[MACE-MPA-0 (machine-learned potential)] W6Zr7O30 (P3), lattice fixed to that of Ti7W6O30 (remark: without LO-TO splitting): highest phonon wavenumber at q = 0 (without LO–TO splitting) = 890 cm⁻¹
[PBEsol] NbMo (Pm-3m) (remark: without LO-TO splitting): highest phonon wavenumber at q = 0 (without LO–TO splitting) = 257 cm⁻¹
[LDA] 1T-PtSe2 (P-3m1), +2.25% equibiaxial strain in (0001), other strain components zero (remark: without LO-TO splitting): highest phonon wavenumber at q = 0 (without LO–TO splitting) = 213 cm⁻¹
[PET-OMat-S (machine-learned potential)] Na9PTe3 (Pm-3m) (remark: without LO-TO splitting): highest phonon wavenumber at q = 0 (without LO–TO splitting) = 249 cm⁻¹